First-principles data

formula & symmetry & case & theory & substitution energy [eV] \\
\hline
Hf$_{2}$Zn$_{3}$Ga & Fmmm & In$_\text{Zn}$ defect (site 2 of 2), 1 in 18 & r²SCAN & 0.51 \\